Ga2NP [P3m1] / GGA-PBEsol / average volume per atom 15 Å³/atom
cubic Mg3Sb2P4 [P-43m, cubic], under biaxial strain of +2.4% in the (001) plane / GGA-PBEsol / average volume per atom 26 Å³/atom